Calculated properties

## ClF3Tc (space group P-4n2)
HSE06 hybrid DFT results
computed band gap: 3.02 eV

## H2MnO4Si (space group P42cm)
DFT (PBE) results
atomic volume: 11.1 A^3/atom

## L12 Co3Nb, spin-unpolarized
r2SCAN meta-GGA results
B0: 258 GPa

## Li3Mn2O8Sc3 (space group P3m1)
r2SCAN+U results
atomic volume: 10.8 A^3/atom

## Ge6Nd2Pd (space group Amm2)
r2SCAN meta-GGA results
volumetric mass density: 7.25 g/cm³
DOS at the Fermi level: 0.25 per eV per atom

## MgO2V (space group R-3m)
r2SCAN meta-GGA results
volumetric mass density: 4.67 g/cm³
decomposition energy (negative if stable): 12 meV atom⁻¹
crystal binding energy relative to isolated atoms: 5.62 eV per atom

## NaYSe2 (space group P2/m)
r2SCAN meta-GGA results
E_f: -1.94 eV per atom

## CsCuSe (space group P63/mmc), gap: HSE06, wavelength: 589, thickness: 500
r2SCAN with independent particles and HSE06's gap, at long wavelengths results
index of refraction n(λ → ∞) at the independent-particle level: 2.40
Δn(ω→0) in the IPA: 0.397

## BTa3 (space group Cmcm)
r2SCAN meta-GGA results
B0: 236 GPa

## PbFe2O4·H2O (space group Cm)
r2SCAN+rVV10 results
atomic volume: 12.2 A^3/atom

## LiRuWO6 (space group Pbcn)
r2SCAN+rVV10 results
atomic volume: 10.6 A^3/atom

## CsF3Rb3 (space group Pm-3m)
r2SCAN meta-GGA results
computed band gap: 0.00 eV

## MnRh2Si (space group Pmma)
r2SCAN meta-GGA results
B0: 193 GPa

## CuF5Mn (space group C2/c)
r2SCAN meta-GGA results
site magnetic moment (max.): 3.15 μ_B
magnetization: 0.40 T
Fermi-level spin polarization magnitude: 100 %
energy advantage of parallel spin alignment over the best alternative arrangement: -70 meV per magnetic atom

## Ag2Sc4Sn2Zn(01-11) surface (space group P-3m1)
r2SCAN meta-GGA results
surface energy: 1.10 J m-2

## Ba2CeNbO6 (space group C2/m)
r2SCAN meta-GGA results
site magnetic moment (max.): 0.90 μ_B
magnetization: 0.07 T
Fermi-level spin polarization magnitude: 80 %
energy advantage of parallel spin alignment over the best alternative arrangement: 0.0 meV per magnetic atom